Calculated properties

[r2SCAN meta-GGA] orthorhombic MgAu4Sn5 in Pmc21: magnetization M = 0.0 μ_B/atom
[r2SCAN+rVV10] orthorhombic Cs2SrICl3 in Pnma: magnetization M = 0.0 μ_B/atom